First-principles data

Crystal & System & Method & Remark & log10 D_eff [cm²/s] (T = 100 °C, E_F = CBM, trapping at q = 0) & log10 D_eff [cm²/s] (T = 200 °C, E_F = CBM, trapping at q = 0) & log10 D_eff [cm²/s] (T = 300 °C, E_F = CBM, trapping at q = 0) & log10 D_eff [cm²/s] (T = 400 °C, E_F = CBM, trapping at q = 0) \\
\hline
low-density amorphous InGaZnO4 (5.53 g/cm³) with an O vacancy & 168-atom sample no. 1 & HISS + transition-state theory with r2SCAN prefactors & a learned potential made the glass; not checked against measurements & -27.6 & -21.8 & -18.1 & -15.4 \\